First-principles data

[TASK] ordered Rb₀.₇₅Na₀.₂₅I (space group Cmmm): hole eff. mass (directional harmonic avg.) = 1.476 m_e
[r2SCAN meta-GGA] ordered PbMnS₁.₅Te₀.₅ (space group Pm) (remark: not the ground state; doubtful): hole eff. mass (directional harmonic avg.) = 0.396 m_e
[rSCAN] ordered NaIn₀.₅Al₀.₅Se₂ (space group I4̄): hole eff. mass (directional harmonic avg.) = 0.644 m_e
[r2SCAN meta-GGA] Mg₆GeO₈ (space group Fm3̄m) (remark: doubtful): hole eff. mass (directional harmonic avg.) = 1.218 m_e
[LDA+U] V₂YLaO₈ (space group I4̄m2) (remark: doubtful): hole eff. mass (directional harmonic avg.) = 1.426 m_e
[DFT-LDA] Rb₃HCl₂ (space group P3̄m1): hole eff. mass (directional harmonic avg.) = 6.271 m_e
[r2SCAN meta-GGA] CdZnGeSe₄ (space group I4̄) (remark: doubtful): hole eff. mass (directional harmonic avg.) = 0.796 m_e
[GGA-PBEsol] Ca₂BaPAs (space group P4mm) (remark: doubtful): hole eff. mass (directional harmonic avg.) = 0.488 m_e